| formula | symmetry | system | functional | remark | result |
|---|---|---|---|---|---|
| InGaZnO$_4$ | P2/m | nearest-neighbor F$_{\mathrm{O}}$–F$_{\mathrm{i}}$ pair, Ga and Zn ordered in rows, charge +1, spin 1/2, on the O site with 2 Ga and 2 Zn at a mean 1.99 Å, about C1 symmetry, nucleus: Ga with 4 O at 1.81 to 1.86 Å, 1.81 Å from the atom with the most spin | PBEsol on HSE06 geometries | the isotropic part lacks core polarization | Fermi contact term for ⁶⁹Ga -48.4 MHz; b(⁶⁹Ga) (axial hf term, A∥ = a + 2b) 0.39 MHz |
| second transition state in the aqueous cleavage of the Si-O bond of Si(OH)2(O⁻)-OSiH3 (a cluster model of SiO2 in an alkali) by HF with H3O⁺ | - | 3 further explicit waters, etchant at 1 mol/L, its parts already together, associative path; at this point: H transfer | B3LYP-D4/C-PCM | - | length of the Si–O bond to the leaving group 1.894 Å; magnitude of the imaginary vibrational frequency 470 cm^-1 |